Simulation summary

Q: What does transition-state theory on PBEsol with r2SCAN+rVV10's prefactor give for an individual Cu ad-atom on Cu(111) whose topmost layer has one in four atoms replaced by Ge (remark: not checked against measurements; the added element's arrangement is assumed)?
A: The adatom hop rate per path along the easy diffusion direction at 25 °C is 1.3e+10 s⁻¹ and the adatom hop rate per path along the easy diffusion direction at 100 °C is 3.5e+10 s⁻¹.